First-principles data

Formula  Functional  Energy from the start [eV]
Si: silicon with 2 O and 1 S added, and 1 Si removed, in charge state +2, structure d380cc  r²SCAN  -1.65